Calculated properties

amorphous In-Ga oxide (In:Ga = 1:5), O atom (bonded to 3 Ga; 3.65 Å from the defect) at interstitial H (charge -1; as H on metal; nearest metals Ga at 1.5 Å, Ga at 2.7 Å, Ga at 2.9 Å, In at 3.2 Å and Ga at 3.3 Å); LAK on r2SCAN geometries (remark: such values missed their lab check; a learned potential made the glass; usually not the lowest form at this charge; includes a lasting rearrangement of the glass); quadrupole coupling C_Q of ¹⁷O 5.39 MHz
baddeleyite-type hafnium dioxide, nitrogen-titanium pair (NO–TiHf), charge 0, spin 1/2, on the O site with 3 Hf at a mean 2.08 Å, about C1 symmetry, nucleus: Ti with 6 O at 1.87 to 2.29 Å and 1 N at 1.95 Å, part of the defect, 1.95 Å from the atom with the most spin; r2SCAN on HSE06 geometries (remark: transition-metal guests' couplings missed their lab check; this charge is never the stable one; in a test radical the isotropic part was over 25% off the all-electron value); isotropic ⁴⁷Ti hyperfine coupling a 7.28 MHz; axial ⁴⁷Ti hyperfine coupling b (A∥ = a + 2b) -0.36 MHz
GaAs (gallium(III) arsenide), zinc-vacancy pair (ZnGa–VAs), total magnetization (μB): 1 for q = -1, 0 for q = -2; HSE (remark: one charge is never the lowest (negative U); the carrier moves to other atoms on the way, and a lower barrier may exist; one vibration describes it poorly; such barriers missed their lab check, and real ones can be far lower); Marcus capture barrier (hole capture at charge -2) 0.23 eV
W(NtBu)2(NMe2)2 adsorbed on Si(100)-(2×1), with one F on each dimer atom, adsorbed as the whole molecule, 0.42 per square nanometre; r2SCAN+rVV10 (remark: at best metastable, as a reacted form is lower in r2SCAN+rVV10); net Bader charge on the adsorbate 0.15 e; vacuum level shift on adsorption -1.08 eV